First-principles data

crystal & case & method & remark & result \\
\hline
amorphous SiO2 with 4.1 OH per nm² & reaction O-H* + HfCp(NMe2)3 → O-Hf(NMe2)3* + CpH (HfCp(NMe2)3 = (cyclopentadienyl)tris(dimethylamido)hafnium), 1.45 nm² cell & optB88-vdW//r2SCAN+rVV10 & r2SCAN+rVV10 missed its lab check on barriers; a lower path may exist; one patch of a glass that a learned potential made; the slab has a lower form & E$_a$ from the adsorbed state 1.38 eV; transition-state energy relative to the separated reactants -0.14 eV \\
H-covered Si(001)-2×1, with its top two layers of Ge & reaction H* + H* → H2(g) (recombinative desorption; both atoms leave one Ge atom) with both atoms from the first of two neighbouring top atoms that aren't dimerised (GeH-H and GeH-H), in-plane supercell area 2.36 nm² & r2SCAN+rVV10 & this method missed its lab check on barriers & barrier height 1.67 eV; backward barrier from the adsorbed products 0.60 eV \\
H-terminated Si(111) (one H per surface Si atom) & etch step (*Si)SiBr3 + HCl(g) → *SiH + SiBr3Cl(g) (HCl breaking the last Si-Si back bond), A$_{cell}$ = 1.15 nm² & rev-vdW-DF2//r2SCAN+rVV10 & r2SCAN+rVV10 missed its lab check on barriers & energy barrier from the adsorbed reactants to the transition state 2.04 eV; transition-state energy relative to the separated reactants 1.82 eV; backward barrier from the surface-bound products 2.34 eV; overall energy barrier (largest increase from any state to a subsequent one, including desorption) 2.04 eV \\
amorphous Si3N4 with 4.3 NH2 and 4.3 NH per nm² & reaction N-H* + SiMe2(nBu)(NMe2) → N-SiMe2(nBu)* + HNMe2 (SiMe2(nBu)(NMe2) = butyl(dimethylamino)dimethylsilane), 2.33 nm² cell & optB88-vdW//r2SCAN+rVV10 & r2SCAN+rVV10 missed its lab check on barriers; its edge-sharing tetrahedra may be unusually reactive; one patch of a glass that a learned potential made; the slab has a lower form & E$_a$ from the adsorbed state 1.33 eV; transition-state energy relative to the separated reactants 0.29 eV \\
a-HfO$_2$ with a surface OH coverage of 6.7 per nm² & reaction O-H* + MoOF4 → O-MoF4(OH)*, in-plane cell area 1.19 nm² & optB88-vdW//r2SCAN+rVV10 & r2SCAN+rVV10 missed its lab check on barriers; a higher saddle may lie on the way; includes a rearrangement of the surface; one patch of a glass that a learned potential made; other bonds change too; the adsorbed molecule has a nearly broken bond; the saddle may be that of another motion & E$_a$ from the adsorbed state 1.34 eV \\
H-covered Ge(111) & reaction PH3(g) + H* → PH2* + H2(g) (exchange with a surface group; the two bonds swap partners) at a surface Ge atom, 1.25 nm² cell & r2SCAN+rVV10 & not checked against measurements & activation barrier from the adsorbed state 1.98 eV; transition-state energy relative to the separated reactants 1.85 eV; backward barrier from the adsorbed products 2.22 eV; overall energy barrier including desorption (largest rise from any state to a later one) 1.98 eV \\